formula, space group, system, functional, result
rhombohedral In3 N5 Sc2, #160, "(11-20) face, 7.0 Å slab", HISS, computed minimum direct band gap 2.363 eV
TiCoAl, Cmcm, "(001) surface, 4.0 Å film", optB86b-vdW, E_vac − EF 4.23 eV